Computed values

With HSE, we obtain for monoclinic PbZn$_{11}$S$_{12}$ in C2 a calculated minimum direct energy gap of 2.89 eV.
Calculations on orthorhombic ZnBe$_{3}$Se$_{4}$ in Amm2 with HSE06 with spin-orbit coupling where it matters, averaged at 300 K, over all directions yield a HSE06 mean hole effective mass m$_{h}$* of 0.49 mₑ.
Calculations on hexagonal Pr$_{10}$H$_{3}$(SeH)$_{3}$Se$_{12}$ in P6$_{3}$/m with HSE (remark: 4f levels left out) yield a calculated minimum direct energy gap of 1.27 eV.
With r2SCAN+rVV10, we obtain for orthorhombic InSn$_{2}$Te$_{2}$Br in Cmcm a D$_{calc}$ of 6.07 g/cc, a cohesion energy of 3.08 eV atom⁻¹ and a DOS(E$_{F}$) of 0.017 per eV per atom.
Calculations on cubic Zr$_{3}$Zn$_{3}$O in Fd$\bar{3}$m with r²SCAN yield a maximum local magnetic moment of 0.04 μB, a saturation magnetization of 0.03 T and an absolute spin polarisation at the Fermi level of 10 %.
Calculations on Li2NbF6 in P-31m with r²SCAN (remark: the magnetic order is undecided) yield a total magnetic moment per atom of 0.11 Bohr magnetons per atom.
With HSE, we obtain for VS in C2/m a calculated minimum direct energy gap of 2.37 eV.
Calculations on orthorhombic cesium metaborate in Pnma with r2SCAN+rVV10 yield a shear elastic modulus of 13 GPa and a Young's modulus E of 36 GPa.